First-principles data

Crystal  Symmetry  System  Functional  Remark  E_surf [J/m²]
Zn2WO4  C2/c, #15  (001) facet, t_film = 8.7 Å  WC  doubtful: it includes the strain energy of another functional's geometry  0.97
YS2  C2/m, #12  (010) facet, t_film = 4.3 Å  HISS+SOC  doubtful: it includes the strain energy of another functional's geometry  0.65
TaPt5  Cmmm  (100) surface, 9.8 Å film  DFT-r2SCAN  -  2.36
YCu2As2  P-3m1, #164  (11-20) facet, t_film = 6.0 Å  DFT-r2SCAN  -  1.04
TiW3  R-3m, #166  (0001) facet, t_film = 3.7 Å  EAM (force field)  -  2.50
Pd2NiAu  R-3m, #166  (10-10) facet, t_film = 4.8 Å  PBEsol+SOC  doubtful: it includes the strain energy of another functional's geometry  1.69
Ba2Ga3Si  P-6m2, #187  (11-20) facet, t_film = 4.3 Å  SevenNet-l3i5 (machine-learned potential)  -  0.51
Mg2Rh2Zn  P4/mbm, #127  (101) facet, t_film = 13.2 Å  r2SCAN+D3(BJ)-ATM  -  1.86
Ru2Si  C2/m, #12  (001) facet, t_film = 5.4 Å  DFT-HSE06  doubtful: it includes the strain energy of another functional's geometry  2.56
TaW2Mo4  Cm, #8  (010) facet, t_film = 4.7 Å  DFT-r2SCAN  -  3.76
ScPd7Ga2  I4/mmm, #139  (100) facet, t_film = 4.0 Å  DFT-HSE06  doubtful: it includes the strain energy of another functional's geometry  1.46
Cu2ZrS3  C2/m, #12  (110) facet, t_film = 10.9 Å  WC  doubtful: it includes the strain energy of another functional's geometry  0.69
pilsenite (Bi4Te3)  -  (11-20) facet, t_film = 9.0 Å  PET-OMAD-S+D3(BJ) (machine-learned potential)  -  0.78
PdNi5  P-3m1  (10-10) surface, 8.8 Å film  DFT-PBEsol  -  2.27
Y5Au4Al  P4/mmm, #123  (110) facet, t_film = 5.0 Å  PET-OMat-S (machine-learned potential)  -  0.88
Sc3NiC4  Immm, #71  (100) facet, t_film = 5.1 Å  DFT-r2SCAN  -  2.34